compound	space group	case	theory	DOS within ~0.2 eV of EF [states/eV per atom]	mean Fermi velocity ⟨vF⟩ [10⁵ m/s]
LaCu2	P6/mmm	at 2 GPa	DFT-PBEsol	0.576	5.442